Computed values

| formula | symmetry | system | method | nearest Cl–Mo separation [angstrom] | distance of the chlorine atom from its nominal lattice position [angstrom] |
|---|---|---|---|---|---|
| molybdenum | Im-3m, #229 | Al_Mo–Cl_Mo defect pair, 2.85 Å pair in a 108-site cell, parent sites 3.15 Å apart, 4 host atoms common to both first shells | r2SCAN | 2.51 | 0.45 |